{"compound": "aqueous cleavage of the Ge-O bond of GeH2(GeH3)-OH (a cluster model of germanium) by HF with H3O⁺", "system": "microsolvated by 3 additional H2O, c(preassociated etchant) = 1 mol/L, associative path", "method": "r²SCAN-D4/SMD//B3LYP-D4", "remark": "this method missed its lab check", "ΔGRC relative to isolated reactants (T = 25 °C) [kJ mol⁻¹]": 17.6, "ΔG of the product complex vs. separated reactants (25 °C) [kJ mol⁻¹]": 2.7}
{"compound": "Si-Br cleavage in Si(SiH₃)₃-Br by F⁻ (halogen-etched Si cluster model, aqueous)", "system": "no explicit water beyond the model, etchant concentration 1 mol·L⁻¹, direct mechanism, no adduct formed", "method": "r²SCAN-D4/SMD//B3LYP-D4", "remark": "this method missed its lab check; with so few waters the separated reactants lie too high, so the etchant seems too reactive", "ΔGRC relative to isolated reactants (T = 25 °C) [kJ mol⁻¹]": 15.1, "ΔG of the product complex vs. separated reactants (25 °C) [kJ mol⁻¹]": -118.7}
{"compound": "cleavage of the Ge–Si bond by HF in water for the GeH₂(SiH₃)-SiH₃ cluster model of SiGe", "system": "direct reaction in 1 M etchant without forming an adduct, 6 extra explicit solvent waters", "method": "PBE0-D3(BJ)/SMD//B3LYP-D4", "remark": "this method missed its lab check", "ΔGRC relative to isolated reactants (T = 25 °C) [kJ mol⁻¹]": 27.7, "activation free energy with respect to the isolated reactants at 25 °C (Ge–Si scission with Ge–F formation and H transfer) [kJ mol⁻¹]": 170.9, "ΔG of the product complex vs. separated reactants (25 °C) [kJ mol⁻¹]": 53.2}
{"compound": "the aqueous oxidation of the Ge-Ge bond of Ge(GeH3)3-GeH3 (a cluster model of germanium) by H2O2 with HF", "system": "3 further explicit waters, etchant at 1 mol/L, its parts already together, one-step oxidation", "method": "PBE0-D3(BJ)/SMD//B3LYP-D4", "remark": "this method missed its lab check", "ΔGRC relative to isolated reactants (T = 25 °C) [kJ mol⁻¹]": 20.6, "relative Gibbs energy of the TS referenced to separated reactants (2 Ge-O bonds formed, Ge-Ge bond broken, O-O bond broken, H transferred, 25 °C) [kJ mol⁻¹]": 141.7, "ΔG of the product complex vs. separated reactants (25 °C) [kJ mol⁻¹]": -313.0}